the gas-phase oxidative addition Mo(CH2CHCH2)Cp(CO) + HCl → MoH(CH2CHCH2)CpCl(CO) was studied in ωB97X-D3(BJ) (remark: a species has a lower, rearranged form), where its 298 K reaction entropy at 1 bar equals -154.4 J/(mol K) and its reaction zero-point energy change ΔE_ZPE equals 13.3 kJ/mol.
the gas-phase silylation Ir(C2H4)2Cp + SiH4 → Ir(C2H4)2(SiH3) + CpH was studied in ωB97X-D3(BJ), where its 298 K reaction entropy at 1 bar equals 43.9 J/(mol K) and its reaction zero-point energy change ΔE_ZPE equals 1.4 kJ/mol.
the gas-phase reaction MoOCl4 + Si(OCH3)(OSiH3)3 → MoO(CH3O)Cl3 + SiCl(OSiH3)3 (second reactant: a molecular model of a methoxy group; surface modeled: silica) was studied in ωB97X-D3(BJ), where its 298 K reaction entropy at 1 bar equals 9.1 J/(mol K) and its reaction zero-point energy change ΔE_ZPE equals -0.2 kJ/mol.
Within ωB97X-D3(BJ), the gas-phase reaction MoO2Br2 + Si(CH3)(OSiH3)3 → MoO2(CH3)Br + SiBr(OSiH3)3 (second reactant: a molecular model of a methyl; surface modeled: a low-k organosilicate) is found to have a 298 K reaction entropy at 1 bar of 24.8 J/(mol K) and a reaction zero-point energy change ΔE_ZPE of -4.0 kJ/mol.
the ligand redistribution Pt(CH3)2(CO)2(g) + Zn(C2H5)2(g) → Pt(C2H5)(CH3)(CO)2(g) + Zn(C2H5)(CH3)(g) was studied in ωB97X-D3(BJ), where its 298 K reaction entropy at 1 bar equals -0.3 J/(mol K) and its reaction zero-point energy change ΔE_ZPE equals -0.2 kJ/mol.
the gas-phase ligand exchange SiH(CH3)3 + SiH2Cl2 → SiCl(CH3)3 + SiH3Cl was studied in ωB97X-D3(BJ), where its 298 K reaction entropy at 1 bar equals -5.1 J/(mol K) and its reaction zero-point energy change ΔE_ZPE equals -1.7 kJ/mol.
Within ωB97X-D3(BJ), the ligand redistribution ZrCl4(g) + Zn(C2H5)2(g) → Zr(C2H5)Cl3(g) + Zn(C2H5)Cl(g) is found to have a 298 K reaction entropy at 1 bar of 21.0 J/(mol K) and a reaction zero-point energy change ΔE_ZPE of -1.9 kJ/mol.
the addition channel of the gas-phase WOCl4 + SiH4 reaction leading to W(SiH3)(OH)Cl4 was studied in ωB97X-D3(BJ) (remark: a species has a lower, rearranged form), where its 298 K reaction entropy at 1 bar equals -141.9 J/(mol K) and its reaction zero-point energy change ΔE_ZPE equals 16.1 kJ/mol.
the gas-phase silylation reaction SiH3N(CH3)2 + SiHCl3 → SiH3SiCl3 + HN(CH3)2 was studied in ωB97X-D3(BJ), where its 298 K reaction entropy at 1 bar equals 2.7 J/(mol K) and its reaction zero-point energy change ΔE_ZPE equals 4.4 kJ/mol.
Within ωB97X-D3(BJ), the gas-phase ligand exchange Mo(N(CH3)2)4 + BH3 → MoH(N(CH3)2)3 + BH2N(CH3)2 is found to have a 298 K reaction entropy at 1 bar of 52.8 J/(mol K) and a reaction zero-point energy change ΔE_ZPE of 5.4 kJ/mol.
the homogeneous gas-phase protolytic reaction between BCl3 and NH3 producing BCl2NH2 and HCl was studied in ωB97X-D3(BJ), where its 298 K reaction entropy at 1 bar equals -1.4 J/(mol K) and its reaction zero-point energy change ΔE_ZPE equals -2.8 kJ/mol.
the gas-phase reaction Si(CH3)3(NHSi(CH3)3) + SiH3OH → Si(CH3)3(OSiH3) + Si(CH3)3(NH2) (second reactant: a molecular model of a lone silanol, in its smallest model; surface modeled: silica) was studied in ωB97X-D3(BJ), where its 298 K reaction entropy at 1 bar equals 29.7 J/(mol K) and its reaction zero-point energy change ΔE_ZPE equals 1.3 kJ/mol.